LuNaRb2Cl6 (Fm-3m, No. 225) by GGA-PBE → calculated band gap 5.0 eV
ZnNaP (Pnma, No. 62) by evGW0 → calculated band gap 1.9 eV